Task: estimate the HSE06 result for Mg5PdIn2 (space group I4/mmm, No. 139) (-1% (001) biaxial strain).
Answer: calculated energy gap 0.00 eV

Q: What does MACE-MPA-0 (machine-learned potential) give for Ti2NbCoSi4 (space group Pmmm, No. 47) (remark: doubtful: it relaxed to a cell whose proportions differ from the given one's by over 8%)?
A: The E_f is -0.39 eV/atom.